MgAl$_{2}$SiN$_{4}$ (space group I$\bar{4}$2m) by r2SCAN meta-GGA → volume 10 Å³ per atom
Mg$_{6}$TiO$_{8}$ (space group Fm$\bar{3}$m) by r2SCAN meta-GGA → static relative permittivity 12
γ-Hf(H$_{2}$PO$_{4}$)(PO$_{4}$)·2H$_{2}$O by r2SCAN+rVV10 and r2SCAN → stiffness matrix element C$_{46}$ 2.8 GPa
Cu2V2O7 (space group P-1) by r2SCAN meta-GGA → Cu root mean square displacement (1D RMSD) at 298 K 0.095 Å, V root mean square displacement (1D RMSD) at 298 K 0.078 Å, O root mean square displacement (1D RMSD) at 298 K 0.107 Å